r²SCAN+rVV10 predicts that Ca2InN (Cmcm) has a magnetic moment per atom of 0.00 μB per atom.

the study of a defect (r²SCAN+rVV10, against HSE06's band edges) predicts that Li_Cd in ordered Cd0.8Zn0.2Te (R3m, no. 160) has a mid-gap defect formation energy in the most favourable chemical-potential limit of 0.10 eV.

r2SCAN predicts that gadolinium iron boride (GdFe4B) (P6/mmm, no. 191) has a modulus of rigidity of 85 GPa and a Young's modulus of elasticity of 213 GPa.

HSE06 gives Cu2HgSiTe3S (Cm) a calculated bandgap of 0.78 eV.